aluminum niobium oxide AlNb3O6 in P6322, #182 by r²SCANh, of the electrons alone, at long wavelengths => birefringence 1.370, refractive index 2.934
La2W3O12 in P-421m by r²SCAN0, of the electrons alone, at long wavelengths => birefringence 0.036, refractive index 1.677